Simulation summary

RbKSc2S4 (rubidium potassium scandium sulfide) in P-6m2, No. 187
functional: BLYP
calculated VBM–CBM gap: 1.79 eV